compound & symmetry & system & method & result \\
\hline
Ba2Sb & I4/mmm & - & Eliashberg theory (on r2SCAN's linear response, with PBEsol's spin-orbit correction) & Sommerfeld coefficient γ in r2SCAN, with any correction for spin-orbit coupling 4.18 mJ/(mol K²); superconducting temperature by anisotropic Eliashberg theory in r2SCAN, with any correction for spin-orbit coupling 0.2 K; electron-phonon coupling λ 0.37; superconducting temperature by isotropic Eliashberg theory in r2SCAN, with any correction for spin-orbit coupling 0.0 K; product of λ and the phonons' mean square energy in r2SCAN, with any correction for spin-orbit coupling 18 meV²; logarithmic mean energy of the phonons that couple in r2SCAN, with any correction for spin-orbit coupling 6.2 meV \\
TlCuHfS3 & Cmcm & - & r2SCAN+rVV10 & magnetic moment 0.00 μB per atom \\
triclinic V5Mg8O16 & P-1 & gap: own, wavelength: 589, thickness: 50 & r2SCAN+U with independent particles and r2SCAN+U's gap, at long wavelengths & long-wave refractive index by independent particles 2.13; long-wave birefringence by independent particles 0.283 \\
orthorhombic SnNa2S3 & Cmc21 & - & AMSET without the carriers' screening of phonons (r2SCAN's bands fitted to HSE06's, with spin-orbit coupling) & share of polar phonons in the pure crystal's scattering of electrons at 600 K 93 %; ratio of the best axis's peak power factor with electrons at 600 K by AMSET to the worst axis's at that doping 2.0; peak power factor with electrons at 600 K by AMSET along the best axis 2.1 μW/(cm K²); conductivity with 10¹⁹ electrons per cm³ at 600 K by AMSET 15 S/cm; mobility with 10¹⁹ electrons per cm³ at 600 K by AMSET 9 cm²/(V s) \\
tetragonal Pr2PbS4(110) surface & I-42d & - & r2SCAN+rVV10 & surface energy 0.83 J/m² \\
tetragonal ordered Mg0.2Hg0.8Te & I-4m2 & - & Boltzmann equation in the hybrid HSE06 & share of the lattice thermal conductivity that is tunnelling between modes at 300 K by the Boltzmann equation in HSE06 7.57 %; mean width of the phonons, as a share of their frequency, at 300 K by the Boltzmann equation in HSE06 4.71 % \\
monoclinic RuY2Ge2 & C2/m & - & DFT (r2SCAN) & root-mean-square Fermi velocity 2.52 10⁵ m/s \\
rhombohedral ULa6O12 & R-3 & - & hybrid DFT (HSE06) & theoretical band gap 3.74 eV \\
Sr2RhO3 & Immm & - & DFT (r2SCAN) & magnetic moment 0.00 μB per atom \\
tetragonal Fe5Tc & P4/mmm & - & DFT (r2SCAN) & bulk modulus 185 GPa \\
orthorhombic CuRhLa & Pnma & - & DFT (r2SCAN) & shear modulus 27 GPa; Young's modulus 73 GPa \\
monoclinic Ti10O13(40-3) surface & C2/m & - & DFT (r2SCAN) & work function 2.48 eV \\